Simulation summary

With HSE06-D3(BJ)//r2SCAN+rVV10, we obtain for the ligand transfer O* + NbCl5 → O-NbCl4* + Cl*, which hands Cl to a top Si atom (originally bonded to 4 O) on amorphous SiO2 with 1.4 free OH groups per square nanometre (1.45 nm² cell) (remark: not checked against measurements; one patch of a glass that a learned potential made; the site is in a strained three-membered ring; the surface is metastable, as it has a lower form) a reactant adsorption energy before reaction (negative means binding) of -1.04 eV and a reaction energy relative to the separated reactants of -1.89 eV. With HSE06-D3(BJ)//r2SCAN+rVV10, we obtain for the reaction N-Hf(NH2)(NMe2)2* + NH3 → N-Hf(NH2)2(NMe2)* + HNMe2 (co-reactant's ligand exchange; following N-H* + Hf(NMe2)4 → N-Hf(NMe2)3* + HNMe2 and then N-Hf(NMe2)3* + NH3 → N-Hf(NH2)(NMe2)2* + HNMe2; the grafted Hf is bonded to one NH and one NH2 of the surface) on beta-Si3N4 (0001) surface, 6.0 NH2/nm² + 6.0 NH/nm² (1.50 nm² cell) (remark: not checked against measurements) a reactant adsorption energy (negative if bound) of -0.60 eV, a net reaction energy including product desorption, from separated reactants to separated products of 0.24 eV, an overall reaction energy at the best site found, separated reactants to separated products of 0.17 eV, an E(adsorbed products) − E(separated reactants), before desorption of -0.18 eV and an energy needed to release the adsorbed product into the gas phase of 0.43 eV. With RPBE//r2SCAN+rVV10, we obtain for the reaction SiHCl3(g) → SiCl3* + H* (dissociative adsorption; SiCl3 goes to the Ge atom and H to the Si atom) at neighbouring atoms of two dimers in one row (bare Si and bare Ge) on 2×1-reconstructed clean Si(001) (2.36 nm² cell) (remark: not checked against measurements) a reactant adsorption energy (negative if bound) of 0.21 eV. With HSE06-D3(BJ)//r2SCAN+rVV10 with a CCSD(T) cluster correction, we obtain for the reaction P(SiH3)3(g) + Cl* → P(SiH3)2* + SiH3Cl(g) (exchange with a surface group; the two bonds swap partners) at a surface Si atom on chlorine-terminated Si(111) surface (1.15 nm² cell) (remark: not checked against measurements) an E_ads before reaction (negative = bound) of -0.42 eV, a reaction energy after byproduct desorption, relative to the separated reactants of 0.41 eV, an energy of reaction with all products still adsorbed, relative to the isolated reactants of 0.13 eV and an energy change on desorption of the product molecule (adsorbed → gas) of 0.28 eV. With HSE06-D3(BJ)//r2SCAN+rVV10 with a CCSD(T) cluster correction, we obtain for the reaction SiH3(g) + Cl* → SiH3Cl(g) (abstraction by a radical) at a surface Ge atom on Cl-covered Ge(111) (1.25 nm² cell) (remark: not checked against measurements) a reactant adsorption energy (negative if bound) of -0.17 eV and a net reaction energy including product desorption, from separated reactants to separated products of -1.10 eV. Calculations on the etch step CF4(g) → CF3 (on 1 O) + F (on 1 Hf) (CF4 breaking its C-F bond) on bare amorphous HfO2 (1.19 nm² cell) with HSE06-D3(BJ)//r2SCAN+rVV10 (remark: not checked against measurements; one patch of a glass that a learned potential made) yield a reactant adsorption energy before reaction (negative means binding) of -0.34 eV and a reaction energy relative to the separated reactants of -2.02 eV.